YCu3Ga2 in P63/mmc | PET-OMAD-S (machine-learned potential) | atomic volume: 16 Å3/atom
FeGe2 in I4/mcm, Ni substituting for Ge, 1 in 16 | LDA | density of states N(E) averaged over approximately EF ± 0.4 eV: 0.644 states/eV per atom | spin polarization ratio near the Fermi energy: -24.05 % | net spin magnetic moment per cell: 9.36 μ_B | maximum spin magnetic moment on a single atom: 1.270 μ_B
La6SbBi5 in C2/m | PET-OMat-S (machine-learned potential) (remark: without LO-TO splitting) | highest-frequency Γ mode without LO–TO splitting: 130 cm-1
BaRh2GeP(100) in I4mm, film 8.0 angstroms in thickness | LDA (remark: doubtful: it includes the strain energy of another functional's geometry) | surface energy σ: 1.4 J/m²
MgCuZn2Se4(100) in I-42m, film 8.4 angstroms in thickness | r2SCAN | mean nearest-neighbour (NN) spacing: 2.410 Å | film thickness measured between the outermost atomic centers: 8.693 Å | minimum distance between any two atoms: 2.350 Å
Ca5ZnIn4, (110) film, thickness ~8 Å, Cd replacing the outermost In atoms | r2SCAN (remark: doubtful) | density of states N(E) averaged over approximately EF ± 0.2 eV: 0.699 states/eV per atom
In3Ga2P2Sb3(11-20) in R3m, film 6.5 angstroms in thickness | HSE06 | calculated E_gap: 0.8 eV
SiGe in R3 | HSE06 | calculated largest eigenvalue gap in the neighborhood of the Fermi level: 0.932 eV | calculated gap between the highest occupied and lowest unoccupied levels: 0.932 eV; vs observed: Si0.5Ge0.5 (alloy, amorphous): optical gap = 1.45 eV (film, hydrogenated a-Si,Ge:H, about 50 at.% Ge, glow discharge, Tauc plot)
In4NAs3 in Amm2, P substituting for As (site 1 of 2), 1 in 12 | PBEsol | density of states N(E) averaged over approximately EF ± 0.4 eV: 0.186 states/eV per atom
Ba2IrO4 in I4/mmm, S_O (next to 1 Ir), 1 in every 20 substituted | SevenNet-l3i5 (machine-learned potential) | ΔE_sub: 1.8 eV
Hf3ZrC2S2 in P3m1, S_C× (next to 3 Hf and 3 Zr), 32-atom simulation cell | r2SCAN-L | density of states N(E) averaged over approximately EF ± 0.4 eV: 0.286 states/eV per atom
VSn2Se6 in P-31m | r2SCAN+D3(BJ) | unit-cell parameter a: 6.537 Å | length of lattice vector c: 5.929 Å | crystallographic density Dx: 5.769 g/cm3 | mean nearest-neighbour (NN) spacing: 2.553 Å | mean layer spacing: 5.929 Å